Formula	Space group	Case	Theory	Result
aluminum orthoniobate(100) slab	P2_1, #4	14.6 Å thick film	PBEsol	theoretical direct gap E_g,dir 2.570 eV
Fe5Si3	P63/mcm	Co substituting for Fe (8-fold site), 1 in 20	PBEsol	lattice parameter a 6.614 Å; lattice parameter c 4.624 Å; average of the 8 shortest interatomic distances from the doping site 2.334 Å; volume change per atom -0.109 %